Relaxed structures from a DFT study of interstitial O near the interface of Si4O5N2 on Si(001)

They can include metastable forms and reference structures, such as a clean host or a free molecule. Learned potentials proposed many of the starting structures, and made any amorphous part.

A periodic cell (H12N44O109Si308), relaxed in HSE06:
473
Lattice="11.5491 11.5491 0 -11.5491 11.5491 0 -0.5436 -0.5228 28.8671" pbc="T T T"
O -0.635 7.291 0.159
O -0.642 18.856 0.175
O -8.25 11.316 0.346
O 3.298 11.318 0.348
O -11.162 11.352 0.333
O 0.388 11.351 0.324
Si -1.253 11.421 0.507
Si 10.295 11.418 0.529
Si -2.247 3.828 0.571
O 5.146 6.032 0.617
Si -6.609 11.246 0.633
Si 4.939 11.251 0.634
Si 2.182 15.109 0.643
Si -2.256 15.393 0.604
O 5.146 17.579 0.613
Si 2.204 3.562 0.661
Si -6.98 7.538 0.677
Si 4.571 7.541 0.677
Si -6.355 14.842 0.832
Si 5.175 14.84 0.832
Si -2.075 7.447 1
Si 2.273 7.583 1.043
Si -2.084 19.003 1.012
Si 2.27 19.133 1.044
Si -9.707 11.35 1.14
Si 1.839 11.35 1.137
Si -1.988 13.336 1.831
Si 9.563 13.338 1.834
O -5.994 8.075 1.856
O 5.56 8.078 1.854
Si 1.798 5.52 2.043
Si -1.997 9.578 1.967
Si 9.55 9.579 1.984
Si 1.785 17.067 2.034
Si -6.065 13.009 2.136
Si 5.48 13.011 2.138
Si -6.085 16.789 2.057
Si 5.462 16.786 2.053
Si -2.166 5.513 2.224
Si -9.705 13.379 2.242
Si 1.835 13.381 2.234
Si -2.188 17.075 2.249
Si -6.018 9.664 2.301
Si 5.532 9.667 2.301
Si 1.813 9.422 2.396
Si 1.814 20.971 2.399
Si -3.969 13.267 3.271
Si 7.579 13.27 3.271
Si -0.189 1.859 3.423
Si -4.155 5.599 3.42
Si -0.148 5.554 3.436
Si -3.933 9.65 3.396
Si 7.612 9.653 3.406
Si -0.193 13.407 3.422
Si -0.155 17.106 3.438
Si -4.169 17.157 3.441
Si 3.646 5.559 3.524
Si -0.215 9.454 3.524
Si 3.64 17.106 3.516
Si -0.213 21.002 3.532
Si -7.848 13.272 3.639
Si 3.694 13.275 3.634
Si -7.862 9.565 3.752
Si 3.686 9.566 3.75
Si -4.049 7.605 4.708
Si 7.492 7.613 4.721
Si -4.055 15.195 4.745
Si 7.498 15.197 4.741
Si -0.194 7.495 4.818
Si -0.185 11.447 4.791
Si 11.364 11.448 4.794
Si -3.967 11.481 4.825
Si 7.579 11.486 4.828
Si -0.195 19.043 4.823
Si -0.17 3.701 4.87
Si 3.696 7.514 4.885
Si -7.849 15.231 4.927
Si 3.698 15.233 4.923
Si -0.173 15.25 4.868
Si 3.695 19.059 4.881
Si -7.906 11.448 5.061
Si 3.64 11.45 5.057
Si -2.142 7.528 6.139
Si -2.144 19.079 6.144
Si -2.135 3.697 6.169
Si 1.747 3.681 6.244
Si 1.733 7.533 6.192
Si -5.908 7.552 6.186
Si 5.636 7.557 6.197
Si -5.89 11.424 6.228
Si -2.072 11.442 6.196
Si 5.655 11.428 6.228
Si 9.476 11.443 6.198
Si -5.905 15.217 6.226
Si -2.137 15.246 6.169
Si 1.746 15.229 6.242
Si 5.645 15.22 6.22
Si 1.735 19.08 6.193
Si -9.88 11.434 6.26
Si 1.667 11.434 6.26
Si -2.126 5.627 7.543
Si -2.101 9.476 7.51
Si 1.711 9.474 7.539
Si 9.444 9.478 7.512
Si -2.131 17.175 7.544
Si 1.711 21.022 7.538
Si 1.724 1.779 7.62
Si -5.898 5.625 7.555
Si 1.746 5.627 7.582
Si -5.928 9.478 7.554
Si 5.615 9.484 7.559
Si -5.923 13.312 7.601
Si -2.094 13.339 7.575
Si 1.725 13.328 7.619
Si 5.626 13.317 7.599
Si 9.454 13.34 7.577
Si -5.903 17.174 7.558
Si 1.747 17.175 7.581
Si -4.01 5.63 8.948
Si -0.192 5.631 8.928
Si 3.697 5.632 8.92
Si -7.897 9.493 8.87
Si -4.005 9.486 8.909
Si -0.19 9.483 8.904
Si 3.649 9.497 8.876
Si 7.539 9.488 8.911
Si -7.87 13.3 8.926
Si -4.01 13.304 8.947
Si 3.682 13.303 8.926
Si 7.537 13.307 8.948
Si -4.016 17.178 8.949
Si -0.194 17.179 8.924
Si 3.702 17.18 8.916
Si -0.191 21.034 8.902
Si -0.185 1.779 8.963
Si -0.184 13.326 8.961
Si -0.173 -0.164 10.311
Si -4.018 3.684 10.275
Si -0.171 3.697 10.296
Si -7.884 7.594 10.252
Si -4.007 7.581 10.28
Si -0.17 7.586 10.274
Si 3.659 7.597 10.257
Si 7.529 7.58 10.28
Si -7.886 11.377 10.285
Si -4.017 11.383 10.321
Si -0.171 11.385 10.312
Si 3.663 11.382 10.289
Si 7.525 11.386 10.321
Si -7.865 15.226 10.262
Si -4.025 15.23 10.273
Si -0.17 15.245 10.291
Si 3.691 15.228 10.263
Si -0.173 19.135 10.266
Si -2.105 3.649 11.619
Si 1.772 3.659 11.639
Si -2.078 7.608 11.633
Si -5.957 7.659 11.601
Si 5.58 7.66 11.61
Si -5.949 15.231 11.622
Si -2.109 15.194 11.608
Si 1.775 15.209 11.631
Si 5.61 15.239 11.625
Si 1.749 19.107 11.644
Si -2.086 19.155 11.62
Si 1.748 7.559 11.658
Si -9.785 11.375 11.684
Si -5.976 11.383 11.657
Si -2.086 11.389 11.685
Si 1.766 11.377 11.687
Si 5.571 11.387 11.666
Si 9.457 11.392 11.679
Si -2.056 5.617 12.847
Si -5.994 5.699 12.843
Si 5.537 5.69 12.84
Si -2.062 17.163 12.83
Si -2.1 1.761 13.048
Si 1.757 5.587 12.967
Si -5.979 13.304 13.004
Si -2.101 13.313 13.046
Si 5.579 13.314 13.009
Si 1.761 17.139 12.954
Si -9.745 9.455 13.071
Si -5.92 9.517 13.104
Si -2.086 9.492 13.085
Si 1.806 9.462 13.082
Si 5.614 9.52 13.116
Si 9.447 9.49 13.067
Si -9.8 13.3 13.056
Si 1.751 13.306 13.051
Si -4.019 5.783 14.045
Si -4.03 17.324 14.022
Si -0.209 16.99 14.239
Si -0.206 5.446 14.264
Si 3.698 5.66 14.306
Si 3.705 17.225 14.29
Si -0.184 1.703 14.435
Si -0.137 9.426 14.416
Si -7.867 13.347 14.422
Si -4.065 13.275 14.366
Si -0.181 13.266 14.429
Si 7.493 13.282 14.378
Si 3.685 13.365 14.414
Si -0.154 20.961 14.385
Si -7.828 9.445 14.507
Si 3.709 9.453 14.534
Si -3.984 9.62 14.514
Si 7.558 9.617 14.51
Si -4.205 3.868 15.289
Si -4.217 15.412 15.265
Si -0.127 18.91 15.522
Si -0.105 7.369 15.556
Si -3.994 7.548 15.604
Si -4.012 19.082 15.578
Si 3.612 3.784 15.735
Si 3.612 15.36 15.718
Si -0.272 3.604 15.832
Si -11.738 11.302 15.794
Si -0.177 11.335 15.814
Si -7.807 11.429 15.793
Si 3.739 11.462 15.801
Si -0.262 15.168 15.824
Si -7.797 7.466 15.857
Si 3.744 7.453 15.874
Si -3.925 11.539 16.04
Si 7.621 11.532 16.043
Si -2.485 15.402 16.733
Si -2.479 3.877 16.769
Si -2.037 7.097 16.811
Si -5.927 15.98 16.778
Si 5.618 15.989 16.779
Si -2.063 18.609 16.774
Si -5.754 6.787 16.943
Si 1.71 6.794 16.923
Si 5.794 6.78 16.94
H 1.736 13.336 16.88
Si 1.698 18.423 16.896
Si -9.795 11.693 16.995
Si 1.76 11.839 16.991
H -9.81 13.194 17.021
Si 1.715 15.94 17.038
Si 1.704 4.308 17.059
Si -5.969 11.484 17.294
Si 5.579 11.51 17.296
N -2.229 5.443 17.438
N -2.256 16.958 17.421
Si -1.876 11.533 17.47
Si 9.671 11.483 17.46
O -3.267 14.287 17.733
O -3.257 2.773 17.785
O -6.179 10.087 18.191
O 5.362 10.11 18.179
O 1.388 19.347 18.223
O 1.434 7.623 18.328
O -5.52 15.471 18.32
O 6.015 15.485 18.325
O -2.112 10.245 18.424
O 9.465 10.205 18.438
N -5.907 12.866 18.407
N 5.646 12.878 18.425
N -1.798 19.165 18.409
O -1.332 1.085 18.524
O -5.249 6.942 18.502
O 6.316 6.949 18.49
N -1.734 7.648 18.456
O -1.324 12.692 18.529
O 2.031 15.346 18.543
O 1.952 3.672 18.565
Si -4.659 14.12 18.575
Si 6.886 14.145 18.602
Si -1.811 6.013 18.978
Si -1.854 17.544 18.957
Si -9.702 11.434 19.326
Si 1.84 11.688 19.331
O 3.574 8.492 19.436
Si -2.172 8.975 19.426
Si -2.169 20.47 19.415
O -0.405 5.391 19.491
O -8.124 8.637 19.542
Si -7.114 9.908 19.531
Si 4.425 9.89 19.509
O -0.419 17.004 19.477
N -7.987 11.405 19.588
N 3.541 11.406 19.596
Si 1.819 19.895 19.672
Si 2.068 7.924 19.765
Si -7.007 12.826 19.775
Si 4.536 12.833 19.784
N 1.032 1.389 19.91
Si -4.396 7.048 19.88
N 0.994 13.18 19.915
Si -4.408 18.602 19.884
Si -0.696 1.259 20.024
Si 1.901 2.917 20.009
N -3.758 8.656 19.997
N 7.794 8.66 20.017
N -10.358 9.95 20.034
Si -0.734 13.009 20.027
Si 1.935 14.666 20.015
N -3.041 5.926 20.136
N 0.972 10.412 20.104
O -4.138 13.83 20.067
O 7.375 13.866 20.109
N -3.064 17.467 20.139
N -8.079 14.005 20.548
N 3.474 14.052 20.543
O 1.503 9.188 20.634
O 1.674 6.628 20.697
O 1.355 18.662 20.691
O -1.169 20.539 20.743
O -1.267 9.205 20.795
O -6.141 9.681 20.799
O 5.397 9.705 20.787
O -3.996 11.221 20.826
O 7.539 11.242 20.803
Si 0.439 17.275 20.831
O -1.41 2.428 20.898
Si 0.474 5.491 20.855
H -5.389 6.816 20.932
H 6.133 6.828 20.922
O 10.594 11.484 20.896
O -1.428 14.224 20.861
O 1.211 4.029 21.026
O -1.114 11.776 20.999
O 1.359 15.901 20.982
Si -4.541 9.72 21.068
Si 6.997 9.74 21.062
Si -4.492 12.72 21.215
Si 7.026 12.726 21.23
Si -0.091 21.702 21.169
Si -0.283 10.426 21.261
N -6.172 12.69 21.319
N 5.346 12.686 21.338
Si -2.519 5.629 21.739
Si -2.542 17.211 21.752
N -0.771 5.835 22.037
N -0.804 17.436 22.044
H -8.614 12.004 22.083
H 2.87 12.069 22.074
Si -7.661 13.116 22.056
Si 3.858 13.15 22.059
O -2.9 4.132 22.205
Si -2.302 2.638 22.259
Si -2.302 14.26 22.259
O -2.945 15.739 22.286
O -3.55 13.227 22.422
O 7.972 13.194 22.452
O -3.442 6.669 22.571
O -4.242 9.237 22.596
O 7.282 9.278 22.601
O -3.459 18.274 22.558
O -10.994 10.354 22.654
O 0.356 10.533 22.75
Si -4.323 7.792 23.32
Si 7.21 7.831 23.325
O -5.91 7.41 23.376
O 5.628 7.432 23.379
O -1.372 13.964 23.545
O -1.399 2.424 23.572
O -7.591 13.571 23.621
O 3.943 13.59 23.627
Si -0.579 6.15 23.727
H 1.278 16.33 23.731
Si -0.598 17.729 23.734
H 1.205 4.654 23.787
O -0.735 7.733 24.078
Si -10.542 10.886 24.148
O -0.76 19.31 24.094
Si 0.959 10.95 24.217
N 0.863 5.441 24.32
O -8.318 8.082 24.344
O 3.224 8.09 24.346
N 0.843 17.019 24.327
H -4.473 4.367 24.353
O -9.047 11.498 24.364
O 2.485 11.514 24.364
H -4.467 15.947 24.352
O -1.904 5.534 24.456
O -1.915 17.11 24.465
O 0.036 0.537 24.605
Si -6.84 7.503 24.697
Si 4.702 7.516 24.703
O 0.068 12.165 24.788
Si -1.065 1.656 24.949
N -3.722 7.742 24.923
Si -7.965 12.591 24.905
Si 3.571 12.601 24.907
N -3.733 19.317 24.927
Si -1.106 13.246 24.969
N 0.871 9.497 25.118
N 0.883 21.037 25.122
N -4.437 4.948 25.177
N -4.437 16.519 25.183
Si -3.164 6.084 25.318
Si -0.646 8.754 25.342
Si -3.171 17.662 25.326
O -6.941 6.021 25.381
O 4.608 6.035 25.392
O -1.767 9.911 25.443
O -6.648 11.806 25.425
O 4.893 11.819 25.424
Si -0.64 20.317 25.364
Si -9.35 8.502 25.544
Si 2.186 8.509 25.539
O 9.784 9.917 25.472
O -2.384 12.465 25.586
O 9.215 12.469 25.633
N -6.176 8.608 25.835
N 5.364 8.627 25.838
O -0.528 2.77 25.979
Si 1.347 5.548 25.973
Si -4.496 8.824 26.041
Si 7.043 8.844 26.049
N -4.287 10.545 26.038
N 7.261 10.564 26.042
O -0.681 14.395 26.008
Si 1.341 17.108 25.977
O -8.499 13.524 26.114
O 3.037 13.526 26.12
Si -5.809 5.144 26.176
O 1.787 7.083 26.203
Si -2.66 11.014 26.248
Si -5.808 16.705 26.183
O 1.811 18.632 26.224
Si 8.892 11.019 26.275
O 2.482 4.481 26.41
O 2.471 16.031 26.4
O -0.669 7.912 26.717
O -8.59 9.376 26.656
O 2.943 9.373 26.661
Si -5.633 11.459 26.66
Si 5.908 11.472 26.66
O -0.648 19.481 26.741
N -6.442 15.232 26.807
N 5.095 15.23 26.807
N -2.675 6.155 26.941
N -2.675 17.738 26.947
N 0 5.248 27.013
Si -8.137 14.846 27.016
Si 3.399 14.85 27.015
N 0.001 16.825 27.024
Si -7.102 9.094 27.185
Si 4.435 9.103 27.187
Si -0.398 3.607 27.35
O -5.091 12.841 27.307
O 6.456 12.851 27.309
O -5.247 6.029 27.427
Si -1.088 6.51 27.424
Si -0.424 15.196 27.375
O -5.246 17.585 27.438
Si -1.088 18.083 27.44
O -4.093 8.375 27.554
O 7.44 8.392 27.562
O -2.321 11.025 27.839
Si -3.915 6.793 27.946
N -6.46 10.531 27.891
N 5.08 10.542 27.89
O 9.211 11.013 27.868
Si -5.469 14.3 27.935
Si 6.063 14.303 27.942
Si -3.92 18.361 27.954
O 0.716 2.843 28.221
O -7.19 7.894 28.245
O 4.356 7.901 28.246
O 0.712 14.391 28.183
O -1.676 3.568 28.303
O -1.637 15.209 28.41
O -4.13 3.423 28.509
H 1.217 7.289 28.55
O -4.098 14.958 28.48
H 1.213 18.851 28.554
N -8.355 14.539 28.73
N 3.178 14.543 28.728

A periodic cell (H12N44O109Si308, charge -1, net moment 1 μB), relaxed in HSE06:
473
Lattice="11.5491 11.5491 0 -11.5491 11.5491 0 -0.5436 -0.5228 28.8671" pbc="T T T"
O -0.623 7.313 0.139
O -0.638 18.836 0.168
O -8.245 11.318 0.347
O 3.301 11.32 0.347
O -11.156 11.352 0.336
O 0.392 11.356 0.329
Si -1.25 11.414 0.51
Si 10.301 11.416 0.532
Si -2.236 3.835 0.568
O 5.142 6.035 0.61
Si -6.602 11.248 0.628
Si 4.943 11.252 0.626
Si -2.25 15.383 0.581
O 5.153 17.581 0.618
Si 2.199 3.567 0.657
Si -6.972 7.541 0.676
Si 4.573 7.548 0.668
Si 2.193 15.118 0.663
Si -6.364 14.841 0.826
Si 5.18 14.845 0.84
Si -2.059 7.455 0.986
Si 2.276 7.59 1.038
Si -2.079 18.998 1.004
Si 2.277 19.136 1.043
Si -9.7 11.352 1.142
Si 1.844 11.355 1.138
O 5.564 8.081 1.846
Si -1.983 13.334 1.825
Si 9.57 13.341 1.831
O -5.992 8.078 1.86
Si 1.802 5.526 2.04
Si -1.989 9.577 1.972
Si 9.558 9.575 1.982
Si -6.084 16.79 2.047
Si 1.796 17.075 2.046
Si -6.064 13.011 2.135
Si 5.484 13.01 2.138
Si 5.471 16.791 2.058
Si -2.152 5.523 2.216
Si -9.703 13.383 2.241
Si 1.844 13.383 2.243
Si -2.174 17.067 2.233
Si -6.012 9.668 2.301
Si 5.538 9.669 2.293
Si 1.818 9.427 2.395
Si 1.821 20.974 2.4
Si -3.966 13.269 3.267
Si 7.584 13.272 3.268
Si -0.186 1.861 3.423
Si -4.142 5.604 3.416
Si -0.141 5.559 3.436
Si -3.927 9.651 3.397
Si 7.617 9.652 3.401
Si -0.19 13.408 3.421
Si -0.15 17.107 3.438
Si -4.16 17.152 3.425
Si 3.651 5.561 3.521
Si -0.208 9.456 3.527
Si 3.651 17.112 3.524
Si -0.207 21.003 3.532
Si -7.845 13.274 3.638
Si 3.702 13.274 3.64
Si 3.693 9.568 3.747
Si -7.855 9.569 3.754
Si -4.043 7.608 4.708
Si 7.497 7.609 4.712
Si -4.052 15.196 4.741
Si 7.504 15.2 4.739
Si -0.188 7.498 4.819
Si -0.182 11.45 4.793
Si 11.367 11.449 4.793
Si -3.964 11.484 4.824
Si 7.584 11.486 4.825
Si -0.192 19.044 4.823
Si -0.166 3.704 4.868
Si 3.7 7.516 4.882
Si -7.846 15.234 4.925
Si 3.704 15.235 4.926
Si -0.171 15.251 4.868
Si 3.702 19.065 4.886
Si 3.645 11.449 5.06
Si -7.904 11.452 5.062
Si -2.136 7.533 6.139
Si -2.143 19.08 6.141
Si -2.131 3.699 6.168
Si 1.75 3.683 6.244
Si 1.738 7.534 6.194
Si -5.901 7.555 6.189
Si 5.64 7.557 6.191
Si -5.887 11.427 6.228
Si -2.07 11.445 6.197
Si 5.661 11.428 6.229
Si 9.479 11.444 6.197
Si -5.902 15.219 6.224
Si -2.135 15.247 6.168
Si 1.748 15.23 6.242
Si 5.651 15.224 6.221
Si 1.738 19.083 6.193
Si -9.879 11.437 6.262
Si 1.671 11.434 6.261
Si -2.12 5.631 7.54
Si -2.098 9.479 7.511
Si 1.712 9.474 7.541
Si 9.444 9.477 7.511
Si -2.131 17.177 7.543
Si 1.712 21.024 7.539
Si 1.725 1.782 7.622
Si -5.892 5.629 7.557
Si 1.747 5.628 7.584
Si -5.924 9.481 7.556
Si 5.618 9.482 7.557
Si -5.921 13.315 7.603
Si -2.095 13.342 7.578
Si 1.726 13.329 7.619
Si 5.631 13.319 7.6
Si 9.457 13.341 7.577
Si -5.903 17.176 7.556
Si 1.749 17.177 7.58
Si -4.001 5.638 8.946
Si -0.191 5.632 8.932
Si 3.698 5.634 8.921
Si -7.896 9.496 8.87
Si -4.002 9.492 8.911
Si -0.188 9.484 8.908
Si 3.65 9.495 8.876
Si 7.539 9.487 8.911
Si -7.869 13.303 8.928
Si 3.683 13.302 8.925
Si 7.541 13.31 8.95
Si -4.018 17.18 8.947
Si -0.194 17.182 8.922
Si 3.703 17.183 8.914
Si -0.192 21.036 8.902
Si -0.185 1.782 8.966
Si -4.011 13.308 8.952
Si -0.184 13.327 8.963
Si -0.176 -0.162 10.313
Si -4.006 3.693 10.27
Si -0.172 3.698 10.303
Si -7.883 7.596 10.251
Si -3.999 7.587 10.283
Si -0.169 7.587 10.278
Si 3.658 7.596 10.26
Si 7.526 7.579 10.281
Si -7.886 11.379 10.285
Si -4.015 11.387 10.326
Si -0.172 11.385 10.316
Si 3.661 11.38 10.289
Si 7.524 11.385 10.32
Si -7.867 15.229 10.266
Si -4.033 15.237 10.276
Si -0.173 15.248 10.29
Si 3.691 15.23 10.259
Si -0.176 19.137 10.266
Si -2.103 3.653 11.633
Si 1.771 3.662 11.645
Si -2.073 7.612 11.643
Si -5.953 7.665 11.596
Si 5.579 7.655 11.615
Si -5.957 15.24 11.632
Si -2.114 15.199 11.605
Si 1.773 15.211 11.629
Si 5.619 15.248 11.606
Si 1.747 19.109 11.642
Si -2.09 19.156 11.621
Si 1.747 7.558 11.663
Si -9.786 11.376 11.684
Si -5.977 11.388 11.659
Si -2.085 11.389 11.694
Si 1.764 11.376 11.691
Si 5.569 11.38 11.663
Si 9.454 11.394 11.682
Si -5.991 5.702 12.83
Si -2.07 17.165 12.831
Si -2.048 5.623 12.864
Si 5.522 5.695 12.862
Si 1.754 5.589 12.978
Si -5.986 13.311 13.008
Si -2.109 13.321 13.041
Si 5.593 13.323 12.979
Si 1.755 17.142 12.953
Si -2.107 1.757 13.06
Si -9.748 9.456 13.071
Si -5.915 9.52 13.101
Si -2.077 9.493 13.102
Si 1.801 9.459 13.09
Si 5.606 9.512 13.12
Si 9.438 9.491 13.067
Si -9.803 13.3 13.059
Si 1.746 13.309 13.051
Si -4.024 5.778 14.043
Si -4.036 17.317 14.03
Si -0.217 16.995 14.24
Si -0.198 5.457 14.289
Si 3.679 5.674 14.338
Si 3.708 17.235 14.275
Si -0.185 1.704 14.438
Si -0.127 9.428 14.445
Si -4.071 13.272 14.366
Si -0.195 13.271 14.425
Si 7.478 13.262 14.385
Si -7.875 13.354 14.429
Si 3.709 13.383 14.376
Si -0.162 20.965 14.381
Si 3.702 9.441 14.541
Si -7.824 9.451 14.499
Si -3.984 9.622 14.519
Si 7.549 9.608 14.516
Si -4.215 3.855 15.276
Si -4.223 15.403 15.274
Si -0.143 18.918 15.519
Si -0.098 7.37 15.602
Si -4.005 7.541 15.599
Si -4.029 19.074 15.584
Si 3.775 11.48 15.746
Si 3.614 15.368 15.693
Si -0.274 3.6 15.843
Si 3.592 3.789 15.755
Si -7.798 7.472 15.845
Si -11.747 11.301 15.793
Si -7.803 11.43 15.79
Si -0.156 11.355 15.825
Si -0.268 15.175 15.824
Si 3.704 7.459 15.927
Si -3.907 11.542 16.041
Si 7.59 11.507 16.068
H 1.788 13.495 16.549
Si -2.491 15.393 16.744
Si -2.495 3.847 16.761
Si -2.058 7.066 16.807
Si -5.937 15.973 16.784
Si 5.613 15.983 16.766
Si -2.078 18.606 16.776
Si -5.762 6.781 16.939
Si 5.771 6.777 16.948
Si 1.816 12.026 16.855
Si 1.694 18.433 16.877
Si 1.676 6.811 17.048
Si -9.796 11.673 16.988
H -9.812 13.173 17.027
Si 1.723 15.964 17.02
Si 1.688 4.312 17.099
Si -5.96 11.478 17.29
Si 5.531 11.479 17.33
N -2.256 5.409 17.427
N -2.266 16.955 17.422
Si -1.856 11.508 17.487
Si 9.653 11.472 17.458
O -3.28 2.74 17.77
O -3.269 14.286 17.751
O -6.185 10.075 18.175
O 5.211 10.092 18.206
O 1.387 19.337 18.217
O -2.203 10.175 18.325
O -5.528 15.461 18.321
O 6.002 15.469 18.307
N -1.766 7.602 18.439
O 9.451 10.196 18.439
N -5.909 12.854 18.412
N 5.62 12.865 18.435
N -1.818 19.162 18.41
O -1.351 1.071 18.524
O -5.272 6.924 18.499
O 6.289 6.939 18.499
O 1.385 7.582 18.461
O 2.079 15.432 18.535
O 1.929 3.632 18.584
O -1.344 12.633 18.574
Si -4.663 14.113 18.589
Si 6.865 14.126 18.597
Si -1.837 5.977 18.974
Si -1.871 17.543 18.959
Si 1.821 11.859 19.167
Si -9.711 11.403 19.316
Si -2.172 8.955 19.4
Si -2.194 20.464 19.42
O -0.455 5.307 19.493
O -8.127 8.626 19.537
Si -7.111 9.894 19.523
N 0.786 10.577 19.53
O -0.435 17.01 19.482
Si 4.29 9.928 19.576
N -7.995 11.384 19.579
N 3.47 11.475 19.617
O 3.358 8.602 19.653
Si 1.815 19.889 19.665
Si -7.016 12.804 19.775
Si 4.505 12.864 19.799
N 1.013 1.335 19.901
Si -4.409 7.039 19.875
N 1.001 13.288 19.856
Si -4.428 18.6 19.888
Si -0.717 1.229 20.025
Si 1.872 2.857 20.017
Si 1.904 7.873 19.979
N -3.769 8.637 19.981
N 7.762 8.663 20.01
N -10.372 9.931 20.029
Si 1.944 14.733 20.003
N -3.071 5.898 20.132
Si -0.683 12.876 20.081
O -4.166 13.837 20.09
O 7.352 13.862 20.108
N -3.081 17.468 20.141
N 3.486 14.126 20.548
N -8.099 13.971 20.55
O 1.731 6.37 20.673
O -1.268 9.182 20.709
O 1.337 18.68 20.695
O -1.187 20.52 20.745
O -6.135 9.678 20.787
O 5.35 9.733 20.791
O -3.993 11.219 20.813
O 7.504 11.242 20.798
Si 0.425 17.294 20.832
O -1.438 2.393 20.898
Si 0.445 5.379 20.853
H -5.405 6.811 20.928
H 6.118 6.827 20.932
O 10.57 11.454 20.898
O -1.448 14.067 20.903
O 1.139 8.775 21.026
Si -4.528 9.711 21.049
O -0.86 11.586 20.992
O 1.368 15.949 20.989
O 1.115 3.886 21.054
Si 6.949 9.742 21.051
Si 0.082 10.133 21.057
Si -4.503 12.704 21.223
Si 6.994 12.725 21.231
Si -0.104 21.68 21.167
N -6.185 12.663 21.32
N 5.316 12.699 21.35
Si -2.537 5.604 21.73
Si -2.551 17.19 21.749
N -0.792 5.786 22.029
N -0.818 17.439 22.045
H -8.622 11.971 22.09
H 2.805 12.179 22.093
Si -7.673 13.088 22.054
Si 3.838 13.213 22.069
O -2.928 4.109 22.205
Si -2.325 2.618 22.258
Si -2.316 14.209 22.275
O -2.931 15.706 22.256
O -3.59 13.208 22.453
O 7.947 13.178 22.454
O -3.452 6.646 22.575
O -4.247 9.227 22.583
O 7.258 9.262 22.584
O 0.661 10.571 22.594
O -3.468 18.246 22.568
O -11 10.338 22.652
Si -4.325 7.785 23.306
Si 7.204 7.819 23.316
O -5.915 7.403 23.373
O 5.627 7.408 23.378
O -1.419 2.405 23.57
O -7.604 13.556 23.617
O 3.963 13.635 23.645
O -1.406 13.973 23.581
H 1.268 4.715 23.741
Si -0.586 6.142 23.705
H 1.274 16.328 23.722
Si -0.605 17.72 23.732
O -0.755 7.725 24.051
Si -10.546 10.873 24.144
Si 1.037 10.937 24.102
O -0.766 19.302 24.096
N 0.857 5.44 24.31
O -8.318 8.074 24.349
O 3.232 8.084 24.33
N 0.843 17.017 24.322
H -4.47 4.365 24.359
O -9.05 11.483 24.372
O 2.544 11.518 24.39
H -4.471 15.937 24.357
O -1.9 5.526 24.46
O -1.917 17.098 24.468
O 0.035 0.528 24.6
Si -6.836 7.501 24.697
Si 4.701 7.509 24.698
O 0.083 12.116 24.683
Si -1.064 1.65 24.945
N -3.727 7.74 24.914
Si -7.969 12.582 24.904
Si 3.601 12.624 24.911
N -3.735 19.314 24.921
Si -1.057 13.205 24.953
N 0.881 9.496 25.054
N 0.883 21.026 25.123
N -4.431 4.946 25.183
N -4.442 16.515 25.183
Si -3.159 6.088 25.309
Si -0.63 8.759 25.3
Si -3.176 17.658 25.319
O -6.934 6.024 25.392
O 4.604 6.033 25.398
O -1.769 9.896 25.438
O -6.647 11.805 25.425
O 4.937 11.859 25.424
Si -0.64 20.305 25.366
Si -9.35 8.492 25.548
Si 2.183 8.511 25.508
O 9.788 9.908 25.477
O -2.332 12.457 25.623
O 9.224 12.463 25.646
N -6.173 8.614 25.83
N 5.364 8.627 25.83
O -0.521 2.766 25.971
Si 1.348 5.552 25.956
Si -4.49 8.829 26.029
Si 7.042 8.842 26.043
N -4.279 10.551 26.032
N 7.269 10.562 26.049
O -0.573 14.339 25.994
Si 1.34 17.099 25.972
O -8.502 13.516 26.114
O 3.057 13.528 26.139
Si -5.8 5.147 26.183
O 1.802 7.083 26.19
Si -2.643 11.002 26.249
Si -5.811 16.703 26.183
O 1.809 18.623 26.226
Si 8.899 11.012 26.279
O 2.478 4.477 26.398
O 2.476 16.031 26.406
O 2.937 9.373 26.641
O -0.644 7.916 26.683
O -8.59 9.366 26.662
Si -5.625 11.461 26.654
Si 5.924 11.481 26.665
O -0.647 19.466 26.741
N -6.448 15.23 26.805
N 5.105 15.235 26.819
N -2.668 6.171 26.933
N -2.68 17.733 26.942
N 0.003 5.254 27.001
Si -8.143 14.844 27.008
Si 3.409 14.855 27.024
N -0.004 16.805 27.013
Si -7.096 9.095 27.182
Si 4.427 9.11 27.171
Si -0.398 3.614 27.335
O -5.086 12.844 27.305
O 6.478 12.849 27.338
O -5.238 6.032 27.433
Si -1.077 6.528 27.402
Si -0.408 15.167 27.356
O -5.249 17.582 27.44
Si -1.09 18.065 27.431
O -4.092 8.383 27.545
O 7.439 8.388 27.558
O -2.324 10.992 27.847
Si -3.905 6.804 27.938
N -6.455 10.534 27.888
N 5.076 10.547 27.88
O 9.217 11.003 27.873
Si -5.477 14.298 27.933
Si -3.921 18.358 27.949
Si 6.071 14.306 27.952
O 0.707 2.85 28.221
O -7.177 7.898 28.247
O 4.353 7.912 28.24
O 0.709 14.397 28.222
O -1.682 3.571 28.284
O -1.666 15.159 28.338
O -4.131 3.436 28.527
H 1.224 7.297 28.543
O -4.121 14.966 28.5
H 1.213 18.845 28.555
N -8.363 14.54 28.724
N 3.184 14.554 28.739
